Calculated properties

(101)-oriented α-cristobalite SiO2 with a single-silanol surface concentration of 4.9 × 10¹⁴ cm⁻², C atom (in C7H12HfNO; bonded to 3 H and N; one of 2 alike) of the adsorbed product of the step O-Hf(C5H5)(NMe2)2* + H2O → O-Hf(C5H5)(NMe2)(OH)* + HNMe2 (earlier: HfCp(NMe2)3 binds at O-H and loses NMe2 as HNMe2), coverage 0.61 × 10¹⁴ cm⁻² by HSE06 ΔSCF on r²SCAN+rVV10 geometries (remark: not checked against measurements; the product may have lower forms) → shift in C 1s core-electron binding energy (CEBE) from C coordinated to 3 H and one N in an isolated HfCp(NMe2)3 molecule 0.27 eV
adsorbed WOI4 on Si-terminated tetragonal WSi2(112) by detailed balance with unit sticking on rev-vdW-DF2 (remark: this method missed its lab check on binding energies; the surface itself rearranges; some starts fell apart, so it may be short-lived) → log10(k_des/s⁻¹) at 200 °C -20.0, log10(k_des/s⁻¹) at 300 °C -13.4, log10(k_des/s⁻¹) at 400 °C -8.7